With DFT (PBEsol), we obtain for 8H-ZnS a m_e* of 0.17 m_0. As measured, ZnS (hexagonal (C6v)) has an electron mass of 0.28 m_e (single crystal).